First-principles data

bare GaN(10-10), etch step CCl4(g) → CCl3 (on 2 Ga) + Cl (on 1 Ga), where the CCl3 is held only through its Cl, with no bond from its C to the surface (CCl4 breaking its C-Cl bond), 0.99 nm² cell / rev-vdW-DF2//r²SCAN+rVV10 (remark: not checked against measurements; a structure isn't fully relaxed; the path was followed in a higher electronic state) / activation barrier (from the adsorbed state): 0.39 eV / transition-state energy (relative to the separated reactants): -0.33 eV / overall barrier (largest rise from any state to a later one): 0.39 eV
amorphous indium gallium zinc oxide with an atomic ratio of In:Ga:Zn = 1:2:1, O atom (bonded to 2 Ga and 1 Zn; 3.07 Å from the defect) at an O vacancy (charge 0; the missing O was bonded to 1 In and 2 Ga; nearest metals Ga at 1.6 Å, In at 1.9 Å, Ga at 2.4 Å, Zn at 2.8 Å and In at 3.6 Å) / r2SCAN (remark: not checked against measurements; a learned potential made the glass; with the core hole its sign may differ) / initial-state O 1s binding-energy shift (relative to its element's mean in the defect-free film): -0.11 eV / initial-state O 1s binding-energy shift (relative to the same atom without the defect): 0.03 eV